First-principles data

substitutional tin (Sn_In) with additional hydrogen near the a-HfO2/a-In2O3 heterointerface, 0.3 Å into the a-In2O3 from interface 1 by TASK (remark: one site in one model; a metastable level in HSE06; the glass itself may hold the carrier; the same calculation in HSE06 missed its lab check) => thermodynamic transition level ε(+1/0) relative to the valence band maximum of amorphous In2O3 1.80 eV